DFT results

compound	case	theory	remark	result
Mn at the bcc Mo Σ5 (210)[001] symmetric tilt GB	1 solute atom per 0.89 nm²	PBEsol	only its sign in r2SCAN was checked against measurements; the fracture surfaces are metastable	Rice-Wang embrittlement energy per solute atom, signed negative for embrittlers and positive for cohesion enhancers, solute not redistributed after cleavage 0.10 eV
W impurity at the Σ5 (310)[001] symmetric tilt grain boundary in face-centered cubic Cu	1 solute atom per 0.81 nm²	RPBE	only its sign in r2SCAN was checked against measurements	Rice-Wang embrittlement energy per solute atom, signed negative for embrittlers and positive for cohesion enhancers, solute not redistributed after cleavage 1.54 eV
S at the Cu(111)/TaN(0001) coincidence interface with Ta-terminated WC-type TaN	0.66 nm² of interface per solute atom, surface cell ratio 4:3, relative rotation 30°, residual TaN strain -0.6% / -0.6%	PBEsol	the same calculation in r2SCAN missed its lab check; an idealized interface, with no sites tried inside the TaN; the conductor would break within itself first	Rice-Wang change in work of separation per solute atom, solute on the TaN fracture surface (negative if embrittling) -3.46 eV
Mo on the Sc sublattice at the Σ5 (210)[001] symmetric tilt GB of Cu3Au-type Al3Sc	1 solute atom per 1.12 nm²	RPBE	not checked against measurements	Rice-Wang strengthening energy per solute atom (positive = strengthening, negative = embrittling), solute in its most stable site on either fracture surface -0.19 eV
Cu(111)/Si-terminated 3C-SiC(111) coincidence interface containing C	0.72 nm² of interface per solute atom, surface cell ratio 13:9, relative rotation 13.9°, residual SiC strain -1.4% / -1.4%	RPBE	the same calculation in r2SCAN missed its lab check; an idealized interface, with no sites tried inside the SiC; the conductor would break within itself first	Rice-Wang change in work of separation per solute atom, solute on the Cu fracture surface (negative if embrittling) 0.18 eV
scandium impurity at the (11-21)[1-100] symmetric tilt boundary in hexagonal close-packed ruthenium	1 solute atom per 0.84 nm²	r2SCAN	only its sign was checked against measurements; the host has moments that may be an artifact	Rice-Wang embrittlement energy per solute atom, signed negative for embrittlers and positive for cohesion enhancers, solute not redistributed after cleavage -1.08 eV; areal change in separation energy caused by the solute, with no solute rearrangement to other sites on the fracture surface -0.21 J m-2
Ir(111)/Si-terminated 3C-SiC(111) coincidence interface containing F	0.77 nm² of interface per solute atom, surface cell ratio 4:3, relative rotation 30°, residual SiC strain 1.9% / 1.9%	RPBE	the same calculation in r2SCAN missed its lab check; an idealized interface, with no sites tried inside the SiC; the conductor would break within itself first	Rice-Wang change in work of separation per solute atom, solute on the Ir fracture surface (negative if embrittling) -1.87 eV
C substituting for Si at the (011) twin boundary in MnP-type NiSi	one solute atom per 0.66 nm²	RPBE	not checked against measurements	Rice-Wang strengthening energy per solute atom (positive = strengthening, negative = embrittling), solute in its most stable site on either fracture surface -0.75 eV
P substituting for Si at the coincidence interface of C54 TiSi2(001) with Si-terminated 3C-SiC(111)	one solute in every 0.59 nm², 3:7 surface cells coincident, 10.7° twist, SiC lattice strained by 1.6% and 1%, axes ordered from a (shortest) to c (longest)	PBEsol	the same calculation in r2SCAN missed its lab check; an idealized interface, with no sites tried inside the SiC; includes a transfer of charge that parted faces wouldn't have	Rice-Wang change in work of separation per solute atom, solute on the SiC fracture surface (negative if embrittling) -0.59 eV
copper segregated at the Ru(0001)∥N-terminated wz-AlN(000-1) coincidence interface	0.76 nm² of interface per solute atom, surface cell ratio 4:3, relative rotation 30°, residual AlN strain 0.5% / 0.5%	RPBE	the same calculation in r2SCAN missed its lab check; an idealized interface, with no sites tried inside the AlN; includes a transfer of charge that parted faces wouldn't have	Rice-Wang change in work of separation per solute atom, solute on the AlN fracture surface (negative if embrittling) -0.54 eV
Cl at the Rh Σ11 (113) symmetric tilt GB with [1-10] tilt axis (fcc)	1 solute atom per 0.84 nm²	PBEsol	only its sign in r2SCAN was checked against measurements	Rice-Wang strengthening energy per solute atom (positive = strengthening, negative = embrittling), solute in its most stable site on either fracture surface -4.38 eV
Cl at the coincidence interface of Ir(111) with bcc Ta(110)	one solute atom per 0.77 nm², matched at 6:5 surface cells, rotated by 19.5°, Ta strained by 0.8% and -1.3%	r2SCAN	this method missed its lab check; an idealized interface, with no sites tried inside the Ta; the conductor would break within itself first	Rice-Wang change in work of separation per solute atom, solute on the Ir fracture surface (negative if embrittling) -4.18 eV; W_sep(segregated) − W_sep(clean), solute on the Ir free surface -0.87 J m-2